{"formula": "Cu7Al", "sg": "Fm-3m", "case": "neutral Al-on-Cu antisite (next to 2 Al and 10 Cu), 32-atom cell", "xc": "PBEsol", "density of states within about 0.4 eV of the Fermi energy [states/eV per atom]": 0.300}
{"formula": "Rh2BaGe2", "sg": "I4/mmm, #139", "case": "arsenic-for-germanium substitution (As_Ge), As doping level: 25%", "xc": "r2SCAN", "density of states within about 0.4 eV of the Fermi energy [states/eV per atom]": 0.380}
{"formula": "L21 AlNi2V", "case": "tin-for-aluminum substitution (Sn_Al), 1/8 substitution", "xc": "r2SCAN+SOC", "density of states within about 0.4 eV of the Fermi energy [states/eV per atom]": 0.901}
{"formula": "Mo13Ti13Si2C24", "sg": "P1, #1", "case": "well-separated dopants", "xc": "r2SCAN", "remark": "doubtful: the cells may differ in a second way, such as a distortion that only some of them made, so their differences needn't come from the stated change", "density of states within about 0.4 eV of the Fermi energy [states/eV per atom]": 0.112}
{"formula": "Ni6Ti5Mg", "sg": "C2/m, #12", "case": "niobium-for-titanium substitution (Nb_Ti) (site 2 of 3), 1/10 substitution", "xc": "r2SCAN+rVV10", "density of states within about 0.4 eV of the Fermi energy [states/eV per atom]": 0.872}
{"formula": "Sc5Si3", "sg": "P63/mcm, #193", "case": "hafnium-for-scandium substitution (Hf_Sc) (8-fold site), 1/30 substitution", "xc": "r2SCAN", "density of states within about 0.4 eV of the Fermi energy [states/eV per atom]": 0.615}
{"formula": "Fe5B2Si", "sg": "I4/mcm, #140", "case": "cadmium-for-silicon substitution (Cd_Si), 1/4 substitution", "xc": "r2SCAN", "density of states within about 0.4 eV of the Fermi energy [states/eV per atom]": 0.504, "degree of spin polarisation around E_F [%]": -36.83, "net magnetic moment of the simulation cell (spin only) [Bohr magnetons]": 45.67, "maximum site-projected spin moment [Bohr magnetons]": 2.647}
{"formula": "V5S4", "sg": "I4/m", "case": "Ag substituting for V (12-fold site), 1 in 15", "xc": "rev-vdW-DF2", "density of states within about 0.4 eV of the Fermi energy [states/eV per atom]": 0.694}
{"formula": "Ga3Pt4YLa2", "sg": "C222, #21", "case": "neutral vacant platinum site (Va_Pt) (site 3 of 3), cell size N_atoms = 30", "xc": "r2SCAN", "density of states within about 0.4 eV of the Fermi energy [states/eV per atom]": 0.652}
{"formula": "Ni3Ti3Ge2Si", "sg": "P-62m, #189", "case": "neutral silicon antisite on the germanium site (Si_Ge), cell size N_atoms = 27", "xc": "optB86b-vdW", "density of states within about 0.4 eV of the Fermi energy [states/eV per atom]": 0.728}
{"formula": "PbPd2", "sg": "Pnma, #62", "xc": "r2SCAN", "density of states within about 0.4 eV of the Fermi energy [states/eV per atom]": 0.392}
{"formula": "hexagonal W2N3", "case": "fluorine-for-nitrogen substitution (F_N) (3-fold site), 1/24 substitution", "xc": "HSE06+D3(BJ)", "density of states within about 0.4 eV of the Fermi energy [states/eV per atom]": 0.220}
{"formula": "La6Hf2Sc", "sg": "Immm", "xc": "LAK", "density of states within about 0.4 eV of the Fermi energy [states/eV per atom]": 1.348}
{"formula": "WTa2S5Se", "sg": "Cm, #8", "case": "phosphorus-for-sulfur substitution (P_S) (site 3 of 3), 1/20 substitution", "xc": "r2SCAN+D3(BJ)", "density of states within about 0.4 eV of the Fermi energy [states/eV per atom]": 0.512}
{"formula": "Al2FeMn", "sg": "Fm-3m, #225", "case": "neutral vacant aluminum site (Va_Al), cell size N_atoms = 32", "xc": "r2SCAN+rVV10", "density of states within about 0.4 eV of the Fermi energy [states/eV per atom]": 0.545, "degree of spin polarisation around E_F [%]": -41.46, "maximum site-projected spin moment [Bohr magnetons]": 3.489}
{"formula": "Au7AgGa2Sb2", "sg": "I4/mmm", "case": "neutral Au vacancy (12-fold site), 24-atom cell", "xc": "r2SCAN", "density of states within about 0.4 eV of the Fermi energy [states/eV per atom]": 0.410}
{"formula": "Al2W3Ti3C4", "sg": "P3m1, #156", "xc": "r2SCAN+SOC", "density of states within about 0.4 eV of the Fermi energy [states/eV per atom]": 0.445}
{"formula": "MoNbS2Se2", "sg": "Imm2, #44", "xc": "HSE06", "density of states within about 0.4 eV of the Fermi energy [states/eV per atom]": 0.265}
{"formula": "Hf4NbZn5", "sg": "P4/mmm", "xc": "r2SCAN", "density of states within about 0.4 eV of the Fermi energy [states/eV per atom]": 0.484}
{"formula": "Ir2NpSi2", "sg": "P4/nmm, #129", "xc": "MS1", "remark": "not the ground state", "density of states within about 0.4 eV of the Fermi energy [states/eV per atom]": 0.894, "degree of spin polarisation around E_F [%]": 45.07, "maximum site-projected spin moment [Bohr magnetons]": 3.376}
{"formula": "MnNi3Se4", "sg": "P-43m", "case": "As substituting for Se, 1 in 16", "xc": "HSE06", "remark": "doubtful: the average over energy may be far from the value at the Fermi level itself, and can even change the other way", "density of states within about 0.4 eV of the Fermi energy [states/eV per atom]": 0.354}
{"formula": "TiAu4", "sg": "C2/m", "case": "Cd substituting for Au, 1 in 24", "xc": "PBEsol", "remark": "doubtful: the average over energy may be far from the value at the Fermi level itself, and can even change the other way", "density of states within about 0.4 eV of the Fermi energy [states/eV per atom]": 0.768}
{"formula": "Al5CuPtSr", "sg": "Imm2, #44", "case": "neutral aluminum antisite on the platinum site (Al_Pt), cell size N_atoms = 32", "xc": "PBEsol", "density of states within about 0.4 eV of the Fermi energy [states/eV per atom]": 0.280}
{"formula": "AuNi4Sc", "sg": "F-43m, #216", "xc": "r2SCAN+rVV10", "density of states within about 0.4 eV of the Fermi energy [states/eV per atom]": 1.000}
{"formula": "Ni3In", "sg": "P63/mmc", "xc": "WC", "density of states within about 0.4 eV of the Fermi energy [states/eV per atom]": 1.146, "degree of spin polarisation around E_F [%]": -20.18, "maximum site-projected spin moment [Bohr magnetons]": 0.190}
{"formula": "ScHfAs", "sg": "Pmm2, #25", "xc": "MS-B86bl", "density of states within about 0.4 eV of the Fermi energy [states/eV per atom]": 0.688}
{"formula": "Ga3NbZr4", "sg": "I4/mcm, #140", "case": "tantalum-for-zirconium substitution (Ta_Zr), Ta doping level: 6.25%", "xc": "PBEsol", "density of states within about 0.4 eV of the Fermi energy [states/eV per atom]": 0.924}
{"formula": "TiZrTe4", "sg": "P2/m, #10", "case": "tin-for-tellurium substitution (Sn_Te) (next to 1 Ti and 2 Zr), 1/16 substitution", "xc": "optPBE-vdW", "density of states within about 0.4 eV of the Fermi energy [states/eV per atom]": 0.571}
{"formula": "W6V5Ti", "sg": "Immm, #71", "xc": "PBEsol", "density of states within about 0.4 eV of the Fermi energy [states/eV per atom]": 0.963, "arithmetic mean of the Voigt and Reuss shear moduli [GPa]": 62.27, "modulus of elasticity (Hill average) [GPa]": 172.6, "Hill-averaged Poisson ratio": 0.386, "polycrystalline longitudinal elastic wave velocity v_l [km/s]": 4.969, "shear sound speed (polycrystalline) [km/s]": 2.145}
{"formula": "MoSi7C8", "sg": "I-4m2, #119", "xc": "HSE06", "density of states within about 0.4 eV of the Fermi energy [states/eV per atom]": 0.017, "maximum site-projected spin moment [Bohr magnetons]": 1.165}
{"formula": "PdSe2", "sg": "Pa-3", "case": "Mn substituting for Pd, 1 in 8", "xc": "HSE06", "density of states within about 0.4 eV of the Fermi energy [states/eV per atom]": 0.442}
{"formula": "Co3In7", "sg": "Im-3m", "case": "neutral In vacancy (7-fold site), 40-atom cell", "xc": "PBEsol", "density of states within about 0.4 eV of the Fermi energy [states/eV per atom]": 0.904, "degree of spin polarisation around E_F [%]": -30.47, "net magnetic moment of the simulation cell (spin only) [Bohr magnetons]": 6.346, "maximum site-projected spin moment [Bohr magnetons]": 0.962}